- TaAsTe(100) slab (Immm), 7.1 Å thick layer: MACE-MPA-0 (machine-learned potential) surface formation energy 0.90 J/m²
- ZnGaNO (Pmc21): LDA (remark: doubtful: it includes the strain energy of another functional's geometry) formation energy from the elements -1.16 eV per atom
- YNiO3 (Pnma), (100) surface, 11.0 Å film: PBEsol density of electronic states g(E) within roughly 0.2 eV on either side of the Fermi level 0.293 states/eV per atom, maximum site-projected spin moment 0.437 μ_B
- hafnium monosulfide(110) slab (I41md), 8.3 Å thick layer: HSE06 calculated band gap E_g 0.23 eV